CrFe2Ir3 (No. 65) by DFT-r2SCAN → density of states at the Fermi level with spin-orbit coupling 0.57 per eV per atom, cohesive energy E_c including the spin-orbit interaction 5.51 eV/atom